ωB97M-V//ωB97X-D3(BJ) run on gaseous GeCl2(OMe2), name: dichloro(dimethyl ether)germanium finished: Cl 3p character of the orbital vacated on vertical ionization = 46 %, Ge 4s character of the orbital vacated on vertical ionization = 27 %, Ge 4p character of the orbital vacated on vertical ionization = 21 %, root-mean-square (RMS) radius of the orbital from which the electron is removed in vertical ionization = 2.0 angstrom
LAK run on PdTl2 (space group I4/mcm, no. 140), r2SCAN structure finished: ballistic conductance per unit area across the (001) plane = 0.453 ×10¹⁵ S/m², ballistic conductance per unit area across the (100) plane = 0.514 ×10¹⁵ S/m², ballistic conductance per unit area across the (110) plane = 0.496 ×10¹⁵ S/m², ballistic conductance per unit area across the (101) plane = 0.472 ×10¹⁵ S/m², ballistic conductance per unit area across the (111) plane = 0.496 ×10¹⁵ S/m²
harmonic transition-state theory on RPBE//rev-vdW-DF2 run on reaction Mo(CH3NCH2)(N(CH3)2)* → Mo(N(CH3)2)* + CH3NCH2* on Si-terminated Mo3Si(110) finished: base-10 logarithm of the forward reaction rate constant in s⁻¹ at 200 °C = 4.3, base-10 logarithm of the forward reaction rate constant in s⁻¹ at 300 °C = 6.1, base-10 logarithm of the forward reaction rate constant in s⁻¹ at 400 °C = 7.3, log10 of the site-normalized backward rate constant in s⁻¹ at unit coverages, 300 °C = 10.6
DD-PBE0 on HSE06 geometries run on β-gallium oxide (space group C2/m, no. 12), Mg–vacancy defect pair (MgGa–VO), charge 0, spin 1/2, on the O site with 3 Ga at a mean 1.91 Å and the Ga site with 6 O at a mean 2.00 Å, about C1 symmetry, nucleus: Ga with 3 O at 1.84 to 1.87 Å, with the most spin (remark: this charge is never the stable one) finished: ⁶⁹Ga quadrupolar coupling constant CQ = 18.4 MHz, Voronoi atomic spin population ρ = 0.485 electrons
r2SCAN+rVV10 run on Cu (111), bare, reaction Ru(dmbd)(CO)3 → Ru(dmbd)(CO)2* + CO* (Ru(dmbd)(CO)3 = tricarbonyl(2,3-dimethylbutadiene)ruthenium) at a full inhibitor layer of acetylacetone (enol) (bound by Hacac → C5H7O2* + ½ H2; 2.7 per nm²), less one molecule per cell,, 1.48 nm² cell (remark: not checked against measurements; from a constrained structure, not a true saddle; the inhibitors move aside, over an unknown barrier) finished: transition-state energy referenced to the reactants at infinite separation = -0.83 eV, reaction barrier from the adsorbed state = 0.21 eV
HSE06 on r2SCAN+rVV10 geometries run on Sc/Nb co-substituted Pca2₁ HfO2 (Sc on 12.5% of cation sites, Nb on 12.5% of cation sites), stress-free, one quasi-random Hf24Sc4Nb4O64 cell (remark: not checked against measurements) finished: calculated band gap Eg (counting any defect levels) = 4.53 eV
DFT-PBEsol run on L12 scandium trialuminide, Al-site Zn (ZnAl) (remark: not checked against measurements) finished: lowest principal value of the force dipole tensor (positive when it dilates the crystal) = -1.3 eV, intermediate principal elastic dipole component (sign convention: positive = expansive) = -0.7 eV, elastic dipole tensor, max. principal value (> 0 for expansion) = -0.7 eV
DFT-r2SCAN run on an O vacancy with added 2 F near the interface of amorphous Al2O3 on bixbyite In2O3(001), 4.7 Å into the bixbyite In2O3 from interface 1 (remark: one site in one model; not checked against measurements) finished: −ΔE for the capture of 2 free F atoms, with q = 0 before and after capture = 9.81 eV, binding energy (positive if bound) relative to 2 free F atoms (Fermi level at the VBM of bixbyite In2O3) = 6.14 eV, binding energy (positive if bound) relative to 2 free F atoms (Fermi level at mid-gap of bixbyite In2O3) = 7.80 eV, binding energy (positive if bound) relative to 2 free F atoms (Fermi level at the CBM of bixbyite In2O3) = 9.47 eV